Calculated properties

When RbScTiBr6 (C2/c, #15) is calculated with r2SCAN+U+rVV10, the electron density of states mass is 14 m_e, the effective density of conduction states at 300 K is 1.3e+21 per cm³, the distance to the next conduction band of its spin is 0.00 eV, the distance to the conduction bottom of the other spin is 0.03 eV, the hole mass is 23 m_e and the hole density of states mass is 9.2 m_e.